W/o-Hf0.5Zr0.5O2/W stack in short circuit ((001)-oriented Pca2_1 film, (110)-oriented metal), 8 cation planes, ordered alloy, bcc W in-plane strained to the film, abrupt interfaces and one domain, polarization from a cubic fluorite reference pointing toward the top interface, single H atom inserted between cation planes 3 and 4 from the bottom, one per 79 Å², neutral by PBEsol with a finer k-mesh on r²SCAN+rVV10 geometries (remark: not checked against measurements) => uncorrected E_form of the added H (reference H2, 0 K) 0.89 eV